First-principles data

Calculations on NaCuS (P63/mmc) with PBEsol yield an electron effective mass m* of 0.09 m0.
Calculations on BeCsP (P4/nmm, No. 129) with SCAN+rVV10 yield an electron effective mass m* of 0.48 m0.
With vdW-DF3-opt2, we obtain for Pb2Cd2S3Te (R3m) an electron effective mass m* of 0.68 m0.
With optB88-vdW, we obtain for GeSn₂Se₆ (C2/m, No. 12) (remark: doubtful: the gap is so narrow that the bands may be inverted) an electron effective mass m* of 0.34 m0.